DFT results

Al8BaCu4 (space group I4/mmm, tetragonal)
functional: r²SCAN+rVV10
density: 4.88 g/cm³
energy above competing phases: 54 meV/atom
cohesive energy: 3.96 eV/atom
states at Fermi level: 0.23 per eV per atom

KCr4O8 (space group I4/m), (100) surface
functional: the study of adsorption in BEEF-vdW (on RPBE's structures)
spread of the adsorption energy of H over BEEF-vdW's ensemble: 0.23 eV
spread of the adsorption energy of O over BEEF-vdW's ensemble: 0.42 eV
spread of the adsorption energy of H less that of O over BEEF-vdW's ensemble: 0.63 eV

PKU-5 (Al4B6O15), neutral Al vacancy
functional: r²SCAN+rVV10
change of the net moment by a vacancy: 1 μB

cubic lanthanum aluminum oxide, neutral missing oxygen atom
functional: r²SCAN with the RPA's correction
energy of a vacancy of O with the RPA's correction: 6.94 eV

Ti15TaS32 (space group R-3m)
functional: r²SCAN
bulk modulus: 54 GPa

RbSe2Y (space group R-3m, rhombohedral)
functional: r²SCAN+rVV10
shear modulus: 26 GPa
Young's modulus: 64 GPa

Co11Ga24Rh (space group I4/mmm, tetragonal)
functional: r²SCAN
shear modulus: 68 GPa
Young's modulus: 174 GPa

NbSnTi2 (space group Cmcm, orthorhombic), interstitial hydrogen atom
functional: r²SCAN
binding energy of one added H atom: 0.65 eV
volume that one added H atom takes up: 1.8 Å³
change of the cell's net moment with one H atom added: 0.00 μB

AgCd2GaS4 (space group Pmn21, orthorhombic)
functional: r²SCAN
density: 4.69 g/cm³
energy above competing phases: -1 meV/atom
cohesive energy: 3.18 eV/atom
measured: density 4.7557 g/cm³ (orthorhombic, X-ray density)

LiPb31Se32 (space group Pm-3m, cubic), ISPIN = 1
functional: r²SCAN+rVV10
density: 8.12 g/cm³
cohesive energy: 3.55 eV/atom
states at Fermi level: 0.133 per eV per atom

Ge2MnO6 (space group P42/mnm, tetragonal)
functional: r²SCAN+U
elongation of the equilibrium shape: 1.66
flatness of the equilibrium shape: 1
mean surface energy of the equilibrium shape: 1.39 J/m²
formation energy of a 5 nm particle: -1.784 eV per atom
sphericity of the equilibrium shape: 0.91

LaLiSb (space group P-6m2, hexagonal)
functional: r²SCAN+rVV10
net moment: 0.30 μB per atom

Ge7O40SiSn24 (space group P1, triclinic)
functional: r²SCANh
volume: 16.4 Å³ per atom

AlTi4Zn3 (space group Pmmm, orthorhombic)
functional: r²SCAN
energy of formation: -0.31 eV per atom

hexagonal Mn3Sn (space group P63/mmc)
functional: r²SCAN
mean energy of a set of vacancies: 0.79 eV

Ba9Ge4O (space group I4/m)
functional: HSE06
calculated band gap: 0.44 eV

AuGeTe (space group P213, cubic)
functional: r²SCAN+rVV10
shear modulus: 30 GPa
Young's modulus: 80 GPa

Ba2SiSn3Zn4 (space group P4mm, tetragonal)
functional: r²SCAN
calculated band gap: 0.00 eV

NiAs-type ZrTe (space group P63/mmc), (10-10) surface
functional: r²SCAN+rVV10
work function: 3.74 eV

B4Lu2O9 (space group P-1, triclinic)
functional: r²SCAN+rVV10
shear modulus: 95 GPa
Young's modulus: 241 GPa

orthorhombic bismuth metasilicate (space group Cmc21, orthorhombic)
functional: DD-r²SCANH with spin-orbit coupling
excess of the least direct gap over the band gap by DD-r2SCANH: 0.11 eV

(10-10) LaRh6Sb4 surface (space group P-6m2, hexagonal)
functional: r²SCAN
surface energy: 1.16 J/m²

Au6CuIn3 (space group R-3, rhombohedral)
functional: r²SCAN
shear modulus: 24 GPa
Young's modulus: 66 GPa

D019 Ir3W
functional: PBEsol
energy of formation: -0.37 eV per atom